Computed values

Zr2SSe3 (P-3m1, no. 164), P-3m1 site ordering, fraction of unlike pairs = 12% / PBE+D3(BJ) / total-energy difference E − E(ordered P3m1) 2.929 meV atom⁻¹
Mo2SSe3 (P-3m1), P-3m1 order with 20% unlike pairs / LDA (remark: doubtful: it includes the strain energy of another functional's geometry) / total-energy difference E − E(ordered P3m1) 1.158 meV atom⁻¹